{"formula": "tetragonal Ti2WHf3", "sg": "P4/mmm", "xc": "DFT-r2SCAN", "volume [Å³/atom]": 19.5}
{"formula": "alpha-tungsten hexachloride", "case": "pressure: 6 GPa", "xc": "vdW-DF-C09", "electron effective mass [m_e]": 0.83}
{"formula": "Cu2CdSiS2Se2", "sg": "Fmm2", "xc": "DFT-HSE06", "formation energy [eV/atom]": -0.58}
{"formula": "trigonal Hf3Ta2Se9Te", "sg": "P3m1", "xc": "r2SCAN+rVV10", "volume [Å³/atom]": 24.5}
{"formula": "tetragonal K2MnBr4", "sg": "I4/mmm", "xc": "DFT-PBEsol", "remark": "not the ground state", "bulk modulus [GPa]": 20}
{"formula": "hexagonal Ti4SnSiC2", "sg": "P-6m2", "case": "-1% uniaxial deformation along [11-20]", "xc": "r2SCAN+D3(BJ)-ATM", "density of states within about 0.2 eV of the Fermi level [states/eV per atom]": 0.389, "energy relative to the unstrained cell [meV/atom]": 1.154, "uniaxial stress, positive in tension [GPa]": -2.675}
{"formula": "triclinic C6H6N4O2", "sg": "P-1", "xc": "r2SCAN+D3(BJ)-ATM", "remark": "doubtful", "hole mass (harmonic mean over directions) [m_e]": 4.569}
{"formula": "trigonal InAlWO6", "sg": "P-31c", "case": "(11-20)-plane biaxial strain: +2.4%, cell clamped out of plane", "xc": "DFT-r2SCAN", "calculated band gap [eV]": 2.86}
{"formula": "rhombohedral Hg5Zn2Te7", "sg": "R-3m", "xc": "DFT-PBEsol", "remark": "doubtful", "density of states within about 0.4 eV of the Fermi level [states/eV per atom]": 0.479}
{"formula": "monoclinic Pd7Al3", "sg": "C2/m", "case": "-0.8% equibiaxial strain in (010)", "xc": "vdW-DF-cx", "density of states within about 0.2 eV of the Fermi level [states/eV per atom]": 0.297}
{"formula": "tetragonal Pb2ZrO2Se2", "sg": "I4/mmm", "xc": "mBJ", "hole mass (harmonic mean over directions) [m_e]": 0.307}
{"formula": "trigonal Li2HfBr6", "sg": "P-31m", "xc": "r2SCAN+D3(BJ)", "volume [Å³/atom]": 26.7}